TaNb5S6 (space group P-31m), biaxial ε∥ = +3%, (0001) plane
functional: DFT (LDA)
mean atomic volume: 16 Å³/atom

ordered CdIn1.5Al0.5O4 (space group R-3m)
functional: DFT-HSE06
calculated lowest direct band-gap energy E_dir: 2.714 eV

Zr2TiPd3Zn6 (space group Imm2)
functional: r2SCAN+D3(BJ)
mean atomic volume: 15 Å³/atom

Hf4NbVC6 (space group C2/m)
functional: DFT-HSE06
D(E) averaged from about 0.4 eV below to about 0.4 eV above EF: 0.232 states/eV per atom